DFT results

We ran r²SCAN on Ti₂CrMn₂C₂ (space group I4/mmm, No. 139) and found that its maximum local magnetic moment is 2.83 Bohr magnetons, its saturation magnetization is 0.49 T and its Fermi-level spin polarization magnitude is 31 %.
We ran r²SCAN on BaYZrPdAu (space group Pmmn, No. 59) and found that its calculated band gap is 0.00 eV.
We ran r²SCAN on Ba₄Mn₆BiSbAs₆ (space group P4mm, No. 99) and found that its shear modulus μ is 24 GPa and its elastic modulus (E) is 61 GPa.
When Cs2LiYF6 (space group Fm-3m) is calculated with r²SCAN, the cell volume per atom is 17.0 Å3/atom.
When NdFeTe3 (space group Pnma) is calculated with r²SCAN+rVV10 (remark: 4f moments left out; the magnetic order is undecided), the maximum local magnetic moment is 3.06 Bohr magnetons, the saturation magnetization is 0.27 T, the Fermi-level spin polarization magnitude is 69 % and the energy advantage of parallel spin alignment over the best alternative arrangement is 1 meV per magnetic atom.
When Y2Zn2Se5 (space group P-4m2) is calculated with PET-MAD, harmonic, on a structure that the potential relaxed and DFT didn't, the frequency of the softest zone-centre optic mode with a machine-learning interatomic potential (negative when imaginary) is 52 cm^-1, the highest zone-centre mode wavenumber from an ML force field neglecting LO/TO splitting is 238 cm^-1, the lowest cell-doubling zone-boundary phonon frequency (MLIP, imaginary modes shown as negative) is 28 cm^-1, the MLIP minimum phonon frequency ω_min (negative if imaginary, otherwise 0) is 0 cm^-1, the maximum phonon frequency (machine-learning potential) is 242 cm^-1 and the average vibrational frequency calculated with a machine-learned force field is 147 cm^-1.
We ran r²SCAN+rVV10 on ZrSiSe₄ (space group Cmc2₁, No. 36) and found that its net magnetic moment μ is 0.00 μB per atom.
We ran r²SCAN on Ti₁₇MnO₃ (space group R3m, No. 160) and found that its shear modulus μ is 68 GPa and its elastic modulus (E) is 174 GPa.
We ran HSE on CsFeMoO5 (space group P3121) and found that its calculated minimum direct band gap is 4.24 eV.
When the (201̄) surface of Bi₃RhZrIr₃O₁₄ (space group C2/m, No. 12) is calculated with r²SCAN, the surface energy per unit area is 1.21 J/m^2.
When LiFeRh₄Al₆ (space group P4/mmm, No. 123) is calculated with GGA-PBEsol, the ΔEf is -0.81 eV/atom.
When CoFe3In3O10 (space group R3m) is calculated with r²SCAN+U, the E(lowest collinear) − E(spin spiral) is 5.7 meV per magnetic atom, the spin rotation per unit length along the spiral propagation direction is 387 ° per nm and the spin-spiral wavelength λ is 9 Å.
We ran GGA-PBEsol on ordered Ti₃Cr₃Ge₁.₅Si₀.₅Sb (space group P6̄, No. 174) and found that its ΔEf is -0.40 eV/atom.
When Cs4(CN)Cl3 (space group Aem2) is calculated with diffusion Monte Carlo on cohesion (with LDA's fixed nodes, against r²SCAN), the change in cohesive energy on going from DFT to diffusion QMC is 0.10 eV/atom.
We ran r²SCAN on ZrCoRh₂ (space group P4/mmm, No. 123) and found that its cell volume per atom is 14.9 Å3/atom.
When TiTa₂AgZnSn₂Ge (space group Pm, No. 6) is calculated with r²SCAN, the ΔEf is -0.15 eV/atom.